formula  symmetry  method  result
TiAgIn₂  P3m1  GGA-PBEsol  in-plane ρλ product 16.13 10⁻¹⁶ Ω m²; c-axis resistivity–mean free path product 50.81 10⁻¹⁶ Ω m²
BaPb₂As₂  P3̄m1  PET-MAD-S 1.6 (machine-learned potential)  elastic tensor component C11 49.15 GPa; elastic tensor component C12 49.59 GPa; elastic tensor component C13 21.50 GPa; elastic tensor component C33 50.85 GPa; elastic tensor component C44 20.68 GPa